First-principles data

monoclinic TiMoSi2(100) surface (P21/m), thickness t = 9.7 Å by optB88-vdW => work function φ 4.00 eV
CeSn3, film with its surfaces parallel to the (111) planes, thickness: approx. 8 Å by PBEsol => work function φ 3.95 eV
rhombohedral PtAuIn4(11-20) surface (R-3m), thickness t = 7.0 Å by r²SCAN => work function φ 4.32 eV
α-elemental thallium(11-20) surface, thickness t = 10.3 Å by PBE => work function φ 3.64 eV [expt.: Tl (P63/mmc): work function 3.8 eV (photoelectric)]
monoclinic CoNiSi4(001) surface (C2/m), thickness t = 6.4 Å by r²SCAN => work function φ 5.01 eV
trigonal MnNiSeTe(11-20) surface (P3m1), thickness t = 3.9 Å by PBEsol (remark: doubtful) => work function φ 4.73 eV
B1 indium mononitride(001) surface, thickness t = 7.0 Å by PBEsol (remark: doubtful) => work function φ 4.30 eV
WPtNi (Imm2), (100) surface, 4.1 Å film by PBEsol => work function φ 4.93 eV
FeB-type zirconium monosilicide(100) surface, thickness t = 3.5 Å by PBE => work function φ 3.06 eV
Li2AgSn (F-43m), (110) surface, 7.0 Å film by r²SCAN+rVV10 => work function φ 4.08 eV
Cu3Sn (P63/mmc), (0001) surface, 8.4 Å film by LDA => work function φ 4.93 eV
TiCrSb2, film with its surfaces parallel to the (10-10) planes, thickness: approx. 14 Å by PBEsol => work function φ 4.78 eV
orthorhombic SbNbTe4 (Pmn21), free-standing 2D crystal, 2L by PBE+D3(BJ) => work function φ 4.36 eV
hexagonal Hf3CN2(10-10) surface (P6322), thickness t = 4.7 Å by r²SCAN => work function φ 3.90 eV
hcp Tc (P63/mmc), (10-10) surface, 14.1 Å film by PBEsol => work function φ 4.64 eV [expt.: Tc (P63/mmc): work function 4.88 eV (polycrystal)]
monoclinic NbW3Ti2C6(010) surface (C2/m), thickness t = 4.6 Å by PBE => work function φ 4.21 eV
tetragonal NaAlGe(100) surface (P4/nmm), thickness t = 10.5 Å by SCAN => work function φ 3.56 eV
tetragonal chromium disilicide(110) surface (I4/mmm), thickness t = 6.5 Å by PBE (remark: doubtful) => work function φ 4.26 eV [expt.: CrSi2 (P6222): work function 3.78 eV]
orthorhombic CdMnZnTe3(010) surface (Imm2), thickness t = 6.6 Å by LDA => work function φ 4.78 eV
orthorhombic ordered NbAs0.5P0.5(010) surface (Imm2), thickness t = 10.1 Å by PBE => work function φ 4.55 eV
TaAl (Cmmm), (010) surface, 19.0 Å film by PBEsol => work function φ 4.19 eV
RuCoNiGe6 (P3m1), (11-20) surface, 6.1 Å film by PBE => work function φ 4.58 eV
NbO2 (I41/a), (110) surface, 6.9 Å film by PBE => work function φ 3.76 eV
α-zirconium(11-20) surface, thickness t = 6.4 Å by PBEsol (remark: doubtful: the cells may differ in a second way, such as a distortion that only some of them made, so their differences needn't come from the stated change) => work function φ 3.37 eV [expt.: Zr (P63/mmc): work function 4.05 eV (thermionic)]